Calculated properties

Crystal & System & Functional & Pd–O(H) bond length (avg.) [angstrom] & Mean Pd–O(aqua) distance [angstrom] & Mean number of hydrogen bonds accepted from the solute by outer-shell water molecules & Average number of solute–outer water hydrogen bonds with the solute as acceptor \\
\hline
[Pd(OH)(H$_{2}$O)$_{3}$]⁺ dissolved in water & square-planar coordination, spin singlet & B3LYP-D4/C-PCM with 12 explicit outer waters & 1.992 & 2.061 & 7 & 3.7 \\